Calculated properties

rev-vdW-DF2 run on bare (-111) surface of the monoclinic polymorph of HfO2, ordered monolayer of the sulfonic acid C12H26O3S (R-SO3H → RSO3* + H*, R = dodecyl, H* on a surface anion), grafting density 2.29 molecules/nm², 1 per simulation cell (remark: this kind of calculation missed its lab check; such changes were mostly too negative) finished: work function shift relative to the uncoated surface, from the vacuum potential step in the absence of band bending = -1.32 eV
optB88-vdW on rev-vdW-DF2 geometries run on bare Cu(111) substrate, ordered monolayer of the alkyne C6H10 (R-C≡CH → RCC* + ½ H2, R = butyl), grafting density 4.55 molecules/nm², 1 per simulation cell (remark: this kind of calculation missed its lab check; such changes were mostly too negative; noisy by about 0.05 eV) finished: coating-induced work function change = -1.92 eV
optB88-vdW on rev-vdW-DF2 geometries run on bare α-Al2O3(0001), ordered monolayer of the phosphonic acid C12H27O3P (R-PO(OH)2 → RPO3H* + H*, R = dodecyl, H* on a surface anion), 2.56 molecules per nm², 1 per cell (remark: this kind of calculation missed its lab check; such changes were mostly too negative; protons moved, so the layer isn't quite the equation's product; includes a rearrangement of the surface) finished: work function shift relative to the uncoated surface, from the vacuum potential step in the absence of band bending = -0.33 eV
BEEF-vdW on rev-vdW-DF2 geometries run on bare rutile TiO2(110), ordered monolayer of the phosphonic acid C12H27O3P (R-PO(OH)2 → RPO3H* + H*, R = dodecyl, H* on a surface anion), 5.23 molecules per nm², 2 per cell (remark: this kind of calculation missed its lab check; sensitive to the slab's thickness; such changes were mostly too negative; not every molecule is bonded to the surface; protons moved, so the layer isn't quite the equation's product) finished: work function shift relative to the uncoated surface, from the vacuum potential step in the absence of band bending = -1.53 eV
rev-vdW-DF2 run on bare Co(0001) substrate, ordered monolayer of the thiol C12H23F3S (R-SH → RS* + ½ H2, R = 12,12,12-trifluorododecyl), grafting density 4.76 molecules/nm², 1 per simulation cell (remark: this kind of calculation missed its lab check; such changes were mostly too negative) finished: coating-induced work function change = -0.25 eV
r²SCAN+rVV10 on rev-vdW-DF2 geometries run on bare Mo(110) substrate, ordered monolayer of the alkyne C6H10 (R-C≡CH → RCC* + ½ H2, R = butyl), grafting density 3.58 molecules/nm², 1 per simulation cell (remark: this kind of calculation missed its lab check; such changes were mostly too negative) finished: coating-induced work function change = -0.92 eV
r²SCAN+rVV10 on rev-vdW-DF2 geometries run on bare W(110) substrate, ordered monolayer of the phosphonic acid C8H19O3P (R-PO(OH)2 → RPO3H* + ½ H2, R = octyl), grafting density 3.54 molecules/nm², 1 per simulation cell (remark: this kind of calculation missed its lab check; such changes were mostly too negative) finished: coating-induced work function change = -2.30 eV